First-principles data

compound, space group, case, functional, result
ilmenite-type CdSnO3, -, "point defect Cu_Sn, on 1 of 8 sublattice sites", mBEEF, total spin moment per cell 1 Bohr magnetons; maximum local spin moment 0.575 Bohr magnetons
Rh3In4, "R-3m, No. 166", "(0001) surface, film thickness 21.7 Å", HSE06, electronic density of states near the Fermi level (within about 0.2 eV) 0.385 states/eV per atom
Ti4AlGeN2, "P-6m2, No. 187", -, r2SCAN, electronic density of states near the Fermi level (within about 0.2 eV) 0.436 states/eV per atom
Al2GaB3N6, "P31m, No. 157", "(10-10) surface, film thickness 8.6 Å", MACE-MPA-0 (machine-learned potential), surface energy σ 0.65 J/m2